formula, symmetry, method, result
monoclinic RbHgBeF₆ (rubidium mercury beryllium fluoride), "C2, monoclinic", r2SCAN, Hg NQCC (absolute value) 87.2 MHz; highest-frequency Hg NQR line 45.1 MHz
tetragonal intermetallic VIr₄Ga₃, "I4/mmm, tetragonal", r2SCAN, Ir NQCC (absolute value) 282 MHz; highest-frequency Ir NQR line 148 MHz
tetragonal GdOsIrSi₂ (gadolinium osmium iridium silicide), "I-4m2, tetragonal", r2SCAN, Os NQCC (absolute value) 128 MHz; highest-frequency Os NQR line 64.0 MHz; main component V_zz of the EFG tensor at Ir 11.4 ×10²¹ V/m²; EFG asymmetry parameter η at the Ir site 0.00; Ir NQCC (absolute value) 225 MHz; highest-frequency Ir NQR line 113 MHz
monoclinic intermetallic Ba₄Sr₂Pd, "C2/m, monoclinic", r2SCAN, Pd NQCC (absolute value) 53.5 MHz; highest-frequency Pd NQR line 15.0 MHz
rhombohedral intermetallic Ba₈Sr₆Ni, "R-3, rhombohedral", r2SCAN, Ni NQCC (absolute value) 2.41 MHz; highest-frequency Ni NQR line 1.21 MHz
tetragonal KCoOsP₂ (potassium cobalt osmium phosphide), "I-4m2, tetragonal", r2SCAN, Co NQCC (absolute value) 4.67 MHz; highest-frequency Co NQR line 1.00 MHz; main component V_zz of the EFG tensor at Os 18.8 ×10²¹ V/m²; EFG asymmetry parameter η at the Os site 0.00; Os NQCC (absolute value) 390 MHz; highest-frequency Os NQR line 195 MHz
monoclinic intermetallic Mg₂Ir₂Sn, "C2/c, monoclinic", r2SCAN, Ir NQCC (absolute value) 403 MHz; highest-frequency Ir NQR line 203 MHz
trigonal RbHgRuBr₆ (rubidium mercury ruthenium bromide), "P312, trigonal", r2SCAN+rVV10, Hg NQCC (absolute value) 66.1 MHz; highest-frequency Hg NQR line 33.1 MHz; main component V_zz of the EFG tensor at Ru 17.5 ×10²¹ V/m²; EFG asymmetry parameter η at the Ru site 0.08; Ru NQCC (absolute value) 194 MHz; highest-frequency Ru NQR line 58.3 MHz